At the ωB97X-D3(BJ) level, gaseous Sn(allyl)Me3⁺ (doublet, cation of: (allyl)trimethyltin) shows a minimum Hirshfeld spin population of an individual coordinated methyl group of 0.01 and a highest Hirshfeld spin population on one methyl ligand of 0.04.
At the ωB97X-D3(BJ) level, gaseous SiH2Me2⁺ (doublet, cation of: dimethylsilane) shows a minimum Hirshfeld spin population of an individual coordinated methyl group of 0.05 and a highest Hirshfeld spin population on one methyl ligand of 0.68.
According to ωB97X-D3(BJ), gaseous Al(EtCp)Me2⁺ (doublet, cation of: (ethylcyclopentadienyl)dimethylaluminium) has a minimum Hirshfeld spin population of an individual coordinated methyl group of 0.04 and a highest Hirshfeld spin population on one methyl ligand of 0.08.
According to ωB97X-D3(BJ), gaseous Nb(O)Me3⁺ (doublet, cation of: trimethyloxoniobium) has a minimum Hirshfeld spin population of an individual coordinated methyl group of 0.00 and a highest Hirshfeld spin population on one methyl ligand of 0.79.